Calculated properties

According to DFT (PBEsol), Li$_{2}$Ti$_{5}$N$_{6}$ [R$\bar{3}$m] has a net magnetization of 0.0 μB/atom.